First-principles data

| Compound | Symmetry | System | Functional | Result |
|---|---|---|---|---|
| Ca$_{2}$MnPt$_{4}$Ga$_{3}$ | P$\bar{4}$m2, tetragonal | neutral Ca antisite on the Pt site (site 2 of 3), cell size N$_{atoms}$ = 30 | HSE06 | density of states within about 0.4 eV of the Fermi level 0.349 states/eV per atom; spin polarisation near the Fermi level -3.75 %; net spin moment of the cell 13.69 μB; largest spin moment on one atom 4.317 μB |
| Sn2Si4CGe5 | R3 | Sb substituting for Sn (next to 4 Ge), 25% Sb | BEEF-vdW | density of states within about 0.4 eV of the Fermi level 0.253 states/eV per atom |
| CaZn$_{4}$Al$_{2}$ | I4/mmm, tetragonal | neutral N in an interstitial position, cell size N$_{atoms}$ = 28 | r2SCAN | density of states within about 0.4 eV of the Fermi level 0.312 states/eV per atom |
| Ca$_{2}$Pd$_{4}$AgSb$_{3}$ | P$\bar{4}$m2, tetragonal | In replacing Pd (site 1 of 3), 25% In substitution | WC | density of states within about 0.4 eV of the Fermi level 0.363 states/eV per atom |